Computed values

trigonal Cr2UO6 (P-31m) by r²SCAN+U => energy separation to the next valence band of the same spin 0.00 eV
LaPd4In6 (I-42m) by r²SCAN => formation energy per atom -0.63 eV per atom
monoclinic Mg5Zn2 (C2/c) by r²SCAN => number of 3d electrons per zinc atom in filled states 10, centre of gravity of the occupied Zn 3d states with respect to the Fermi energy -7.66 eV
orthorhombic AuSn3As2 (Immm), 119Sn Mössbauer spectrum by r²SCAN => average isomer shift relative to CaSnO3 or SnO2 2.49 mm/s
cubic Fr2TlCuBr6 (Fm-3m) by r²SCAN+rVV10 => mean Bader charge on francium atoms 0.86 e, mean Bader charge on thallium atoms 0.96 e, mean Bader charge on copper atoms 0.76 e, mean Bader charge on bromine atoms -0.57 e
hexagonal Sc3Ru2IrAl3 (P-62m) by r²SCAN => C11 175 GPa, C12 110 GPa, C13 128 GPa, C33 153 GPa, C44 48.4 GPa
C14H13BrCl2N2O2PtS (P-1) by r²SCAN+rVV10 => d_NN(Pt–Cl) 2.31 angstrom
monoclinic NaBeF3 (C2/c) by r²SCAN => number of 2p electrons per fluorine atom in filled states 5.7, occupied F 2p band center relative to the valence band maximum -1.66 eV
CaMgRhGe2 (I-4m2) by r²SCAN => average atomic basin volume of calcium from Bader analysis 13.9 Å3, average atomic basin volume of magnesium from Bader analysis 5.7 Å3, average atomic basin volume of rhodium from Bader analysis 24.6 Å3, average atomic basin volume of germanium from Bader analysis 25.4 Å3
monoclinic CaY5As6 (C2/m) by r²SCAN+rVV10 => intraband plasma frequency 2.85 eV, root-mean-square Fermi velocity 5.90 ×10⁵ m/s, ρ_0λ product 37.3 ×10⁻¹⁶ Ω m², ħω_p,min 2.82 eV, ω_p,max 2.86 eV, best-axis ρλ 37.1 ×10⁻¹⁶ Ω m²
cubic YPd4Au3O12 (Im-3) by r²SCAN => volume per atom 11.4 Å^3/atom
cubic La4Pt6O19 (I23) by HSE06 => calculated band gap 0.00 eV
trigonal Mo2Al (P-3m1) by r²SCAN => average atomic basin volume of molybdenum from Bader analysis 17.9 Å3, average atomic basin volume of aluminum from Bader analysis 10.2 Å3
cubic Fr2KPbF6 (Fm-3m) by r²SCAN => maximum spin moment within an atomic sphere 0.17 Bohr magnetons
Mg4AuIn3 (P4/mmm) by r²SCAN => intraband plasma frequency 8.31 eV, root-mean-square Fermi velocity 12.5 ×10⁵ m/s, ρ_0λ product 9.52 ×10⁻¹⁶ Ω m², ħω_p,min 7.55 eV, ω_p,max 8.66 eV, best-axis ρλ 8.99 ×10⁻¹⁶ Ω m²
hexagonal YMoGe3 (P6_3/mmc) by r²SCAN => electric field gradient V_zz at Y -1.13 ×10²¹ V/m², η of the EFG at Y 0.00, electric field gradient V_zz at Mo -4.32 ×10²¹ V/m², η of the EFG at Mo 0.00, magnitude of the Mo quadrupole coupling constant 2.30 MHz, maximum molybdenum nuclear quadrupole resonance (NQR) frequency 0.689 MHz
cubic Tm2Ti2O7 (Fd-3m) by r²SCAN => compression modulus 212 GPa
triclinic C30H40S8 (P-1) by r²SCAN+rVV10 => E(VB) − E(VB−1) 0.22 eV
orthorhombic YRhAl2 (Cmcm) by r²SCAN => Y-4d N(E_F) per eV per Y atom 0.80, Rh-4d N(E_F) per eV per Rh atom 0.35, Al-3p N(E_F) per eV per Al atom 0.49
Ba2GeSbAs (P21/m) by r²SCAN+rVV10 => wavelength of the dip in R(λ) 620 nm, dip reflectance 32 %
CdIn6Br8 (R-3) by r²SCAN+rVV10 => effective mass of holes in the a–b plane 1.6 mₑ, hole mass parallel to the c-axis 5.5 mₑ
rhombohedral Sc3Co7Zn2 (R-3m) by r²SCAN => resistivity–mean free path product along the worst axis 16.4 ×10⁻¹⁶ Ω m², current spin polarization 46 %
orthorhombic LaC6N9 (Cmcm) by r²SCAN => C44 5.6 GPa, C55 17.6 GPa, C66 13.7 GPa
tetragonal ScTiAl2 (P4/mmm) by r²SCAN => logarithmic volume derivative of the magnetic moment 11.2, incompressibility K 95.0 GPa
trigonal CaMgPt2Si2 (P-3m1) by r²SCAN => reflectance at 450 nm 39 %, reflectance at 550 nm 65 %, reflectance at 633 nm 67 %, reflectance at 650 nm 67 %
TlBa2LaO5 (Cmc21) by r²SCAN + spin-orbit coupling => valence-band spin-splitting energy 57 meV, spin-orbit-induced spin splitting in the conduction band 0.00 meV, spin-splitting parameter α of the conduction band 0.10 eV Å
MgPd4Zn2Sn (P4/mmm) by r²SCAN => unscreened Drude plasma frequency ħω_p 6.95 eV, minimum Drude plasma frequency over polarization directions 6.25 eV, energy of the lowest plasmon mode 12.20 eV, Q_LSP (−ε′/ε″) at 633 nm 1.6, solar absorptivity of the opaque material 27 %, daylight transmission at 10 nm thickness 54 %
Rb2KNpO5 (Immm) by r²SCAN => energy above the ground-state hull 14 meV/atom, cohesive energy E_c 4.71 eV per atom, ρ_calc 5.00 g cm⁻³, formation energy per atom including spin-orbit coupling -2.425 eV per atom
orthorhombic NbCoPd (Cmcm) by r²SCAN => shear modulus 68.1 GPa, Young's modulus E 183 GPa, Poisson ratio (ν) 0.34, ρ_calc 9.91 g cm⁻³, incompressibility K 189 GPa, universal anisotropy index A^U 1.8
K2LiCu3F12 (C2) by r²SCAN => formation energy per atom -2.17 eV per atom
orthorhombic Tb3Pt2Ga9 (Immm) by r²SCAN => shear modulus 60.7 GPa, Young's modulus E 151 GPa, Poisson ratio (ν) 0.25, ρ_calc 9.70 g cm⁻³, incompressibility K 98.9 GPa, universal anisotropy index A^U 0.38
hexagonal Ba2Pd3In6 (P-62m) by r²SCAN => ε_2^inter(3 eV) 8.6, ε_2^inter(5 eV) 4.6